Relaxed structures from a DFT study of Zn on Si's site next to interstitial Co in Si (Fd-3m)

They can include metastable forms and reference structures, such as a clean host or a free molecule. Learned potentials proposed many of the starting structures, and made any amorphous part.

A periodic cell (CoSi255Zn, charge -1, net moment 2 μB), relaxed in DD-r2SCAN (8.5% exact exchange):
257
Lattice="-10.8755 10.8755 10.8755 10.8755 -10.8755 10.8755 10.8755 10.8755 -10.8755" pbc="T T T"
Si 9.515 9.514 -9.516
Si 10.877 8.159 -8.153
Si 8.156 10.875 -8.156
Si 9.515 6.801 -6.793
Si 6.795 9.516 -6.796
Si 6.799 14.945 -6.788
Si 10.876 5.439 -5.437
Si 8.156 8.159 -5.434
Si 5.434 10.874 -5.435
Si 8.157 13.589 -5.432
Si 5.435 16.308 -5.436
Si 14.954 4.081 -4.079
Si 6.795 6.797 -4.078
Si 12.237 6.798 -4.079
Si 9.517 9.516 -4.076
Si 6.796 12.233 -4.076
Si 16.312 2.722 -2.717
Si 2.722 5.434 -2.723
Si 8.155 5.437 -2.719
Si 13.581 5.425 -2.717
Si 5.434 8.157 -2.719
Si 10.878 8.156 -2.717
Si 8.157 10.876 -2.72
Si 5.434 13.592 -2.717
Si 2.743 16.338 -2.722
Si 4.078 1.359 -1.357
Si 9.513 1.357 -1.358
Si 14.952 1.36 -1.359
Si 6.797 4.077 -1.358
Si 12.226 4.07 -1.361
Si 4.074 6.797 -1.36
Si 9.516 6.796 -1.359
Si 14.935 6.779 -1.361
Si 6.794 9.521 -1.364
Si 4.071 12.233 -1.361
Si 1.401 14.996 -1.351
Si 6.795 14.953 -1.359
Si 1.358 20.39 -1.359
Si 5.438 0 0.004
Si 10.872 -0.002 0.003
Si 21.747 0 -0.002
Si 2.715 2.72 -0.002
Si 8.155 2.716 0.003
Si 13.589 2.717 0.002
Si 5.435 5.439 -0.002
Si 10.873 5.432 0.002
Si 16.308 5.436 0.005
Si 2.713 8.158 -0.001
Si 8.157 8.166 -0.009
Si 13.592 8.152 0.005
Si 5.434 10.876 -0.001
Si 2.72 13.593 0.006
Si 8.156 13.591 -0.002
Si -0.002 16.315 0.006
Si 6.795 6.813 1.344
Si 4.078 -1.359 1.363
Si 9.514 -1.358 1.366
Si 1.355 1.359 1.356
Si 6.798 1.358 1.366
Si 12.23 1.36 1.363
Si 17.672 1.36 1.361
Si -1.359 4.081 1.359
Si 4.075 4.079 1.358
Si 9.516 4.074 1.363
Si 14.952 4.074 1.361
Si 1.355 6.798 1.359
Si 12.23 6.796 1.361
Si 4.074 9.517 1.36
Si 9.516 9.516 1.361
Si 1.358 12.226 1.362
Si 6.795 12.235 1.36
Si 4.08 14.954 1.363
Si 1.359 17.674 1.363
Si 5.439 -2.717 2.724
Si 2.714 0.004 2.716
Si 8.148 -0.008 2.733
Si 13.618 0.003 2.695
Si -0.001 2.72 2.718
Si 5.431 2.718 2.718
Si 10.87 2.714 2.736
Si 16.311 2.717 2.724
Si -2.721 5.425 2.732
Si 2.715 5.439 2.718
Si 13.593 5.437 2.72
Si 8.159 5.462 2.695
Si -0.007 8.164 2.711
Si 5.435 8.159 2.718
Si 10.873 8.155 2.724
Si 2.722 10.88 2.723
Si 8.155 10.875 2.72
Si -0.001 13.594 2.716
Si 5.44 13.596 2.723
Si -2.715 16.317 2.723
Si 2.719 16.314 2.723
Si 12.277 -1.367 4.036
Si 6.789 4.121 4.036
Si 4.078 -4.078 4.083
Si 9.507 -4.08 4.079
Si 1.363 -1.359 4.081
Si 6.792 -1.364 4.093
Si -1.358 1.358 4.079
Si 4.076 1.351 4.079
Si 9.507 1.35 4.095
Si 14.95 1.36 4.083
Si 1.36 4.076 4.08
Si 12.234 4.078 4.079
Si -1.359 6.798 4.076
Si 4.075 6.799 4.078
Si 9.516 6.794 4.083
Si 14.952 6.796 4.082
Si 1.357 9.516 4.075
Si 6.797 9.515 4.08
Si 12.226 9.518 4.087
Si -1.362 12.233 4.073
Si 4.081 12.234 4.082
Si 1.357 14.952 4.078
Si 5.444 -5.429 5.445
Si 10.874 -5.434 5.439
Si 2.727 -2.712 5.445
Si 8.175 -2.707 5.443
Si 13.595 -2.725 5.439
Si 10.905 -0.067 5.408
Si 0.003 0 5.44
Si 5.449 0.019 5.443
Si 2.722 2.718 5.439
Si 8.089 2.749 5.408
Si 13.577 2.714 5.443
Si -0.001 5.439 5.437
Si 5.431 5.439 5.439
Si 10.87 5.421 5.443
Si -2.721 8.156 5.435
Si 2.715 8.159 5.436
Si 8.155 8.154 5.441
Si 13.589 8.155 5.44
Si -0.002 10.876 5.435
Si 5.44 10.875 5.442
Si 10.869 10.876 5.444
Si -2.719 13.593 5.435
Si 2.72 13.595 5.439
Si -5.436 16.309 5.436
Si 9.513 -6.792 6.8
Si 6.798 -4.061 6.803
Si 12.234 -4.08 6.806
Si 4.096 -1.358 6.803
Si 14.947 -1.358 6.799
Si 9.527 -1.348 6.786
Si 1.364 1.357 6.8
Si 6.808 1.371 6.786
Si 12.218 1.35 6.806
Si -1.358 4.077 6.799
Si 4.076 4.078 6.806
Si 9.507 4.062 6.806
Si 14.95 4.074 6.797
Si -4.079 6.796 6.797
Si 1.355 6.801 6.798
Si 6.798 6.791 6.799
Si 12.23 6.794 6.797
Si -6.799 9.516 6.797
Si -1.362 9.516 6.796
Si 4.078 9.514 6.798
Si 9.513 9.515 6.8
Si -4.078 12.233 6.796
Si 1.358 12.234 6.796
Si 6.797 12.237 6.799
Si -6.794 14.95 6.798
Si -1.361 14.953 6.796
Co 9.462 1.306 6.851
Si 10.869 -2.707 8.138
Si 5.449 2.713 8.138
Si 10.873 -8.153 8.157
Si 8.155 -5.429 8.158
Si 5.422 -2.734 8.185
Zn 8.079 -0.077 8.234
Si 2.728 -0.001 8.158
Si 13.58 -0.008 8.165
Si 0.003 2.717 8.157
Si 10.905 2.749 8.223
Si -2.719 5.437 8.157
Si 2.714 5.441 8.153
Si 8.148 5.424 8.165
Si -5.429 8.166 8.156
Si -0.004 8.159 8.157
Si 5.438 8.153 8.156
Si 10.872 8.154 8.158
Si -8.158 10.875 8.157
Si -2.718 10.876 8.156
Si 2.718 10.875 8.157
Si 8.157 10.876 8.156
Si -5.436 13.591 8.157
Si -0.006 13.589 8.156
Si 9.514 -9.514 9.516
Si 6.796 -6.793 9.517
Si 12.232 -6.793 9.516
Si 9.51 -4.061 9.515
Si 1.364 -1.36 9.517
Si 12.22 -1.364 9.521
Si -1.358 1.358 9.516
Si 4.096 1.354 9.515
Si 9.527 1.371 9.505
Si 1.363 4.076 9.516
Si 6.792 4.064 9.521
Si -6.782 6.813 9.518
Si -1.36 6.797 9.518
Si 4.078 6.793 9.516
Si 9.514 6.791 9.515
Si -4.074 9.521 9.518
Si 1.358 9.516 9.518
Si 6.802 9.514 9.511
Si 6.758 -1.398 9.555
Si 8.155 -8.154 10.877
Si 10.868 -5.429 10.869
Si 8.128 -2.734 10.891
Si 0.002 -0.002 10.877
Si 5.422 -0.028 10.891
Si 10.87 0.019 10.864
Si 2.727 2.712 10.869
Si 8.175 2.713 10.864
Si -5.436 5.439 10.878
Si 0.001 5.434 10.873
Si 5.439 5.432 10.874
Si -8.156 8.159 10.878
Si -2.719 8.157 10.879
Si 2.72 8.155 10.873
Si 8.156 8.153 10.875
Si 5.447 10.876 10.866
Si 9.51 -1.358 12.217
Si 1.362 1.36 12.234
Si 6.798 1.354 12.217
Si -1.361 4.074 12.232
Si 4.078 4.074 12.234
Si 9.507 4.078 12.237
Si -4.078 6.797 12.239
Si 1.359 6.794 12.233
Si 6.797 6.793 12.235
Si 4.093 9.514 12.22
Si 6.798 -4.097 12.254
Si 4.059 -1.358 12.254
Si 5.433 -2.723 13.597
Si 2.706 -0.002 13.607
Si 8.155 -0.001 13.585
Si 0.001 2.718 13.593
Si 5.444 2.712 13.586
Si -2.715 5.434 13.591
Si 2.719 5.434 13.594
Si -0.002 8.15 13.593
Si 5.44 8.155 13.593
Si 6.796 -1.36 14.949
Si -1.361 1.361 14.955
Si 4.079 1.36 14.951
Si -4.078 4.082 14.956
Si 1.357 4.079 14.956
Si 6.797 4.076 14.95
Si 4.08 6.794 14.954
Si 5.436 -0.002 16.31
Si -2.719 2.722 16.315
Si 2.72 2.718 16.312
Si 1.358 1.361 17.674

A periodic cell (CoSi255Zn, charge +1), relaxed in r2SCAN:
257
Lattice="-10.8885 10.8885 10.8885 10.8885 -10.8885 10.8885 10.8885 10.8885 -10.8885" pbc="T T T"
Si 9.525 9.527 -9.527
Si 10.886 8.166 -8.166
Si 9.525 6.804 -6.806
Si 12.247 9.526 -6.805
Si 9.525 12.247 -6.803
Si 8.163 8.165 -5.445
Si 13.607 8.163 -5.445
Si 5.443 10.889 -5.443
Si 10.887 10.887 -5.443
Si 9.525 4.082 -4.083
Si 6.801 6.802 -4.086
Si 12.246 6.793 -4.095
Si 4.084 9.528 -4.081
Si 9.526 9.526 -4.082
Si 6.807 12.249 -4.079
Si 4.087 14.973 -4.077
Si 10.886 2.722 -2.722
Si 16.303 2.732 -2.693
Si 2.72 5.438 -2.721
Si 8.163 5.443 -2.723
Si 13.607 5.443 -2.725
Si 10.886 8.148 -2.74
Si 5.443 8.163 -2.725
Si 8.169 10.891 -2.717
Si 5.451 13.609 -2.713
Si 2.721 16.333 -2.722
Si 4.083 1.362 -1.361
Si 9.525 1.361 -1.361
Si 1.359 4.082 -1.358
Si 6.799 4.085 -1.366
Si 12.247 4.083 -1.362
Si 4.084 6.807 -1.36
Si 9.526 6.806 -1.362
Si 14.974 6.796 -1.365
Si 6.807 9.526 -1.362
Si 12.26 9.495 -1.393
Si 4.082 12.25 -1.361
Si 1.36 14.973 -1.361
Si 1.359 20.415 -1.361
Si 14.953 1.357 -1.344
Si 1.364 9.544 -1.344
Si 0 -0.001 0.002
Si 5.444 0.001 0.002
Si 10.888 0.001 0
Si 16.333 0.001 0.002
Si 2.722 2.721 0.002
Si 8.162 2.722 -0.003
Si 13.601 2.725 0.009
Si 0 5.442 0.004
Si 5.443 5.445 0.001
Si 10.887 5.445 -0.001
Si 2.72 8.165 0.002
Si 8.169 8.171 0.003
Si 13.617 8.155 -0.007
Si 10.916 10.85 -0.038
Si -0.004 10.897 0.009
Si 5.439 10.882 -0.006
Si 2.72 13.609 0
Si 5.442 16.327 0.001
Si 2.72 19.054 0.002
Si 9.527 -1.358 1.362
Si 14.971 -1.361 1.362
Si 4.065 -1.344 1.358
Si 1.356 1.365 1.362
Si 6.804 1.363 1.361
Si 12.244 1.362 1.366
Si 17.693 1.361 1.364
Si -1.359 4.08 1.364
Si 4.083 4.085 1.362
Si 9.525 4.085 1.359
Si 14.971 4.083 1.363
Si 1.36 6.805 1.364
Si 6.807 6.809 1.361
Si 12.251 6.804 1.358
Si -1.362 9.526 1.363
Si 4.082 9.527 1.362
Si 9.543 9.537 1.357
Si 6.799 12.243 1.355
Si 1.359 12.254 1.366
Si 4.079 14.971 1.362
Si 1.358 17.694 1.361
Si 5.414 -2.693 2.733
Si 2.712 0.009 2.726
Si 8.167 0.003 2.721
Si 13.61 0.001 2.721
Si 19.051 -0.004 2.723
Si -0.001 2.722 2.725
Si 5.444 2.723 2.722
Si 10.887 2.725 2.723
Si 16.332 2.722 2.724
Si -2.716 5.437 2.726
Si 2.724 5.447 2.723
Si 8.165 5.445 2.721
Si 13.611 5.445 2.723
Si -0.001 8.166 2.724
Si 5.451 8.175 2.721
Si 10.891 8.166 2.719
Si -2.724 10.887 2.723
Si 2.72 10.888 2.721
Si 8.187 10.917 2.712
Si -0.004 13.611 2.723
Si 5.444 13.602 2.714
Si 2.718 16.331 2.721
Si 9.528 -4.071 4.082
Si 6.806 -1.355 4.082
Si 12.247 -1.358 4.083
Si 17.687 -1.366 4.085
Si 4.083 1.363 4.083
Si 9.529 1.364 4.08
Si 14.971 1.361 4.085
Si -4.084 4.082 4.085
Si 1.363 4.085 4.085
Si 6.805 4.085 4.082
Si 12.251 4.085 4.085
Si -1.361 6.804 4.085
Si 4.087 6.811 4.085
Si 9.53 6.806 4.079
Si -4.085 9.526 4.084
Si 1.36 9.527 4.085
Si 6.819 9.54 4.082
Si -1.364 12.247 4.085
Si 4.079 12.25 4.083
Si 9.463 12.291 4.147
Si 1.357 14.968 4.08
Si 6.792 14.97 4.081
Si 4.076 17.692 4.082
Si 13.609 -2.721 5.439
Si 5.447 0.003 5.443
Si 10.888 0.003 5.442
Si -2.723 2.721 5.446
Si 2.723 2.723 5.445
Si 8.172 2.725 5.438
Si 13.613 2.722 5.448
Si -5.444 5.443 5.447
Si 0 5.444 5.446
Si 5.444 5.446 5.444
Si 10.889 5.445 5.444
Si -2.722 8.165 5.447
Si 2.721 8.166 5.445
Si 8.172 8.171 5.438
Si -0.001 10.885 5.448
Si 5.442 10.889 5.439
Si -2.724 13.609 5.444
Si 2.718 13.609 5.443
Si -0.004 16.326 5.438
Si 5.443 -5.437 5.452
Si 10.902 -5.391 5.498
Si 8.158 -2.722 5.452
Si 8.112 13.596 5.498
Si 9.528 -6.807 6.818
Si 6.8 -4.079 6.81
Si 4.086 -1.365 6.796
Si 9.528 -1.355 6.804
Si 1.363 1.358 6.805
Si 6.816 1.363 6.794
Si 12.249 1.363 6.806
Si -1.358 4.079 6.806
Si 4.083 4.084 6.807
Si 9.528 4.085 6.805
Si -4.081 6.802 6.808
Si 1.361 6.802 6.809
Si 6.807 6.808 6.803
Si 12.249 6.809 6.803
Si -1.364 9.522 6.811
Si 4.081 9.526 6.807
Si 9.528 9.54 6.791
Si -4.088 12.249 6.803
Si 1.358 12.249 6.806
Si 4.076 14.97 6.804
Si 12.26 -4.03 6.859
Si 6.751 12.238 6.859
Si 5.462 2.723 8.148
Si 8.158 -5.437 8.167
Si 5.441 -2.72 8.169
Si 10.877 -2.693 8.196
Si 2.729 -0.008 8.155
Si 8.167 0.003 8.163
Si 13.608 0.001 8.166
Si 0.002 2.719 8.167
Si 10.888 2.723 8.166
Si -2.717 5.438 8.171
Si 2.718 5.44 8.172
Si 8.166 5.446 8.165
Si -5.443 8.164 8.166
Si 0.001 8.159 8.175
Si 5.446 8.166 8.164
Si 10.889 8.175 8.159
Si -8.161 10.882 8.171
Si -2.724 10.889 8.166
Si 2.72 10.89 8.166
Si 8.171 10.889 8.168
Si -5.454 13.609 8.159
Si 9.527 -9.527 9.531
Si 6.806 -6.807 9.534
Si 9.528 -4.085 9.534
Si 6.814 -1.365 9.524
Si 4.114 1.35 9.495
Si -1.346 1.356 9.537
Si 9.527 1.363 9.527
Si -4.069 4.082 9.541
Si 1.365 4.067 9.537
Si 6.803 4.084 9.527
Si -6.807 6.807 9.526
Si -1.361 6.79 9.541
Si 4.083 6.802 9.527
Si 9.524 6.811 9.523
Si -4.086 9.528 9.526
Si 1.359 9.527 9.527
Si 6.802 9.526 9.529
Si 8.167 -8.168 10.892
Si 5.447 -5.446 10.892
Si 8.167 -2.726 10.892
Si 5.455 -0.008 10.881
Si -2.702 2.711 10.917
Si 2.76 2.693 10.85
Si 8.165 2.723 10.887
Si 0.01 5.423 10.917
Si 5.438 5.44 10.892
Si 10.887 5.447 10.885
Si -2.717 8.167 10.89
Si 2.728 8.171 10.882
Si 8.164 8.166 10.889
Si 4.114 -1.394 12.239
Si 1.439 1.282 12.171
Si 6.805 1.358 12.247
Si 4.073 4.067 12.245
Si 9.524 4.085 12.247
Si 1.367 6.811 12.243
Si 6.8 6.802 12.249
Si -4.138 6.859 12.239
Si 6.816 -4.095 12.252
Si -1.426 4.147 12.291
Zn 0.126 2.594 13.483
Si 5.462 -2.741 13.612
Si 2.76 -0.039 13.582
Si 5.443 2.719 13.608
Si 2.692 5.423 13.6
Si 8.164 5.444 13.61
Si -2.777 5.498 13.597
Si 0.008 8.166 13.602
Si 5.435 8.159 13.609
Co -1.243 3.964 14.853
Si 4.083 -4.082 14.973
Si 1.365 -1.352 14.956
Si 4.073 1.356 14.956
Si 1.318 4.147 15.036
Si 6.804 4.079 14.968
Si 4.069 6.79 14.971
Si 2.718 -2.717 16.329
Si 0.01 0.029 16.312
Si 5.438 0.003 16.329
Si 2.692 2.711 16.312
Si 5.439 5.438 16.326
Si 4.083 -1.362 17.691
Si 1.367 1.354 17.7
Si 4.069 4.082 17.679
Si 0.008 2.713 19.055

A periodic cell (CoSi255Zn, net moment 1 μB), relaxed in r2SCAN:
257
Lattice="-10.8885 10.8885 10.8885 10.8885 -10.8885 10.8885 10.8885 10.8885 -10.8885" pbc="T T T"
Si 10.888 8.166 -8.166
Si 8.167 10.887 -8.168
Si 14.969 6.805 -6.803
Si 6.806 9.525 -6.807
Si 6.808 14.962 -6.795
Si 10.887 5.444 -5.445
Si 8.167 8.164 -5.446
Si 5.447 10.886 -5.444
Si 8.168 13.604 -5.438
Si 5.445 16.329 -5.442
Si 14.971 4.087 -4.082
Si 6.805 6.805 -4.084
Si 12.249 6.805 -4.084
Si 4.085 9.53 -4.081
Si 9.528 9.526 -4.083
Si 6.807 12.247 -4.081
Si 4.086 14.97 -4.081
Si 5.439 2.725 -2.722
Si 16.332 2.726 -2.722
Si 8.166 5.443 -2.723
Si 13.594 5.431 -2.721
Si 5.445 8.166 -2.722
Si 10.889 8.166 -2.721
Si 2.719 10.88 -2.713
Si 8.168 10.89 -2.722
Si 5.445 13.608 -2.721
Si 2.748 16.357 -2.727
Si 4.08 1.362 -1.361
Si 14.972 1.361 -1.363
Si 6.804 4.083 -1.362
Si 12.239 4.074 -1.364
Si 4.083 6.806 -1.36
Si 9.526 6.805 -1.362
Si 14.943 6.782 -1.355
Si 6.805 9.533 -1.365
Si 4.083 12.25 -1.36
Si 1.406 15.016 -1.353
Si 1.367 9.526 -1.343
Si 5.442 0 0
Si 2.718 2.725 -0.003
Si 8.165 2.719 -0.001
Si 13.607 2.722 -0.002
Si 5.444 5.444 -0.002
Si 10.886 5.44 -0.001
Si 16.326 5.441 0.006
Si 2.727 8.162 0.007
Si 8.167 8.175 -0.008
Si 13.601 8.161 0.008
Si 0.011 10.894 0.006
Si 5.444 10.888 0.001
Si 2.724 13.608 0.005
Si -0.003 16.331 0.004
Si 6.803 6.821 1.345
Si 4.078 -1.36 1.359
Si 9.525 -1.358 1.359
Si 1.354 1.362 1.355
Si 6.804 1.362 1.361
Si 12.247 1.361 1.356
Si 17.695 1.361 1.361
Si -1.362 4.087 1.361
Si 4.08 4.084 1.359
Si 9.525 4.081 1.358
Si 14.969 4.078 1.363
Si 1.358 6.805 1.364
Si 12.241 6.802 1.365
Si 4.085 9.529 1.366
Si 9.527 9.527 1.365
Si 1.368 12.245 1.372
Si 6.805 12.251 1.364
Si 4.085 14.973 1.364
Si 1.36 17.693 1.363
Si 10.882 -2.72 2.722
Si 2.713 0.002 2.714
Si 8.156 -0.008 2.725
Si 13.639 0.01 2.693
Si -0.001 2.723 2.72
Si 5.439 2.72 2.72
Si 10.891 2.725 2.726
Si 16.335 2.722 2.725
Si -2.723 5.431 2.739
Si 2.72 5.443 2.723
Si 13.611 5.445 2.721
Si 8.17 5.469 2.696
Si -0.004 8.17 2.72
Si 5.445 8.167 2.724
Si 10.885 8.164 2.73
Si 2.73 10.89 2.731
Si 8.166 10.888 2.725
Si -0.001 13.607 2.722
Si 5.447 13.613 2.726
Si 2.72 16.331 2.724
Si 12.3 -1.37 4.032
Si 6.797 4.127 4.038
Si 9.519 -4.062 4.102
Si 1.361 -1.361 4.083
Si 6.787 -1.362 4.077
Si -1.361 1.36 4.082
Si 4.072 1.357 4.076
Si 9.517 1.363 4.077
Si 14.976 1.361 4.085
Si 1.36 4.081 4.085
Si 12.252 4.084 4.08
Si -1.36 6.805 4.084
Si 4.081 6.805 4.083
Si 9.526 6.801 4.089
Si 14.967 6.802 4.091
Si 1.361 9.527 4.083
Si 6.806 9.526 4.086
Si 12.238 9.528 4.094
Si -1.364 12.247 4.082
Si 4.089 12.25 4.09
Si 1.359 14.97 4.083
Si -1.362 17.689 4.079
Si 5.448 -5.435 5.45
Si 2.724 -2.718 5.448
Si 0.001 0 5.444
Si 5.438 0.006 5.433
Si 10.939 -0.019 5.393
Si 2.722 2.719 5.445
Si 13.607 2.725 5.442
Si 8.121 2.754 5.401
Si 0 5.444 5.445
Si 5.44 5.442 5.447
Si 10.886 5.426 5.446
Si -2.723 8.166 5.444
Si 2.721 8.166 5.445
Si 8.165 8.163 5.449
Si 13.603 8.164 5.447
Si 0 10.888 5.443
Si 5.448 10.888 5.449
Si -2.724 13.609 5.443
Si 2.724 13.612 5.445
Si -5.444 16.331 5.443
Si 10.88 -5.432 5.452
Si 8.151 -2.68 5.469
Si 13.611 -2.72 5.451
Si 10.881 10.89 5.452
Si 6.829 1.359 6.737
Si 9.522 -6.8 6.81
Si 14.964 -6.798 6.805
Si 6.797 -4.067 6.821
Si 12.23 -4.062 6.813
Si 4.09 -1.363 6.811
Si 9.58 -1.314 6.752
Si 1.362 1.358 6.808
Si 12.255 1.363 6.816
Si -1.36 4.082 6.807
Si 4.093 4.065 6.809
Si 9.52 4.061 6.812
Si -4.083 6.805 6.806
Si 1.364 6.801 6.805
Si 6.807 6.797 6.807
Si 12.243 6.801 6.807
Si -1.361 9.526 6.804
Si 4.085 9.524 6.806
Si 9.524 9.526 6.809
Si 1.362 12.248 6.804
Si -4.088 12.251 6.804
Si 6.806 12.252 6.808
Si -1.363 14.97 6.804
Co 9.457 1.228 6.876
Si 10.886 -8.162 8.167
Si 8.162 -5.435 8.17
Si 13.601 -5.432 8.167
Si 5.411 -2.744 8.195
Si 10.864 -2.68 8.181
Si 2.724 -0.003 8.167
Si 0.001 2.721 8.168
Si 5.473 2.69 8.15
Si 10.932 2.754 8.211
Si -2.722 5.443 8.167
Si 2.728 5.436 8.164
Si 8.159 5.427 8.173
Si -5.436 8.175 8.165
Si 0.001 8.164 8.166
Si 5.446 8.161 8.167
Si 10.884 8.163 8.168
Si -2.723 10.89 8.164
Si 2.723 10.887 8.166
Si 8.166 10.89 8.166
Si -0.006 13.604 8.164
Zn 8.027 -0.035 8.305
Si 9.525 -9.525 9.527
Si 6.802 -6.801 9.53
Si 12.244 -6.799 9.528
Si 9.511 -4.067 9.535
Si 1.361 -1.362 9.53
Si 4.099 1.346 9.525
Si -1.36 1.363 9.532
Si 9.596 1.359 9.503
Si -4.083 4.083 9.528
Si 1.366 4.079 9.528
Si 6.806 4.059 9.527
Si -6.79 6.821 9.53
Si -1.36 6.805 9.528
Si 4.086 6.796 9.527
Si 9.525 6.797 9.525
Si -4.08 9.533 9.527
Si 1.362 9.525 9.526
Si 6.81 9.524 9.523
Si 12.246 9.526 9.526
Si -1.364 12.247 9.526
Si 6.748 -1.424 9.584
Si 8.165 -8.163 10.889
Si 10.883 -5.435 10.885
Si 8.138 -2.744 10.921
Si 0 0 10.892
Si 5.416 -0.03 10.916
Si -2.722 2.725 10.894
Si 2.73 2.714 10.882
Si 8.182 2.69 10.859
Si -5.443 5.444 10.888
Si 0.001 5.443 10.888
Si 5.447 5.432 10.886
Si -8.169 8.167 10.887
Si -2.723 8.166 10.888
Si 2.724 8.163 10.886
Si 8.165 8.161 10.887
Si -0.001 10.886 10.886
Si 5.453 10.89 10.879
Si 10.883 10.888 10.885
Si 9.522 -1.363 12.242
Si 6.807 1.346 12.233
Si 4.084 4.077 12.249
Si 9.523 4.065 12.239
Si -4.084 6.806 12.249
Si 1.362 6.804 12.25
Si 6.806 6.796 12.247
Si 4.1 9.522 12.233
Si 9.526 9.524 12.247
Si 6.799 -4.106 12.278
Si 4.056 -1.367 12.276
Si 1.362 1.363 12.251
Si -1.361 4.09 12.256
Si 5.436 -2.727 13.62
Si 2.705 0 13.627
Si 8.165 -0.003 13.608
Si -0.001 2.726 13.613
Si 5.45 2.714 13.602
Si 2.721 5.442 13.611
Si 8.169 5.436 13.604
Si -2.723 5.456 13.62
Si -5.452 8.162 13.605
Si 5.446 8.163 13.608
Si 6.802 -1.362 14.972
Si -1.363 1.363 14.974
Si 4.082 1.363 14.97
Si -4.084 4.089 14.976
Si 1.356 4.09 14.977
Si 6.804 4.079 14.967
Si 4.082 6.804 14.97
Si 5.44 0 16.332
Si -2.723 2.726 16.335
Si 2.72 2.726 16.333
Si 4.079 -1.362 17.694
Si 1.359 1.363 17.695
Si 2.719 0 19.055
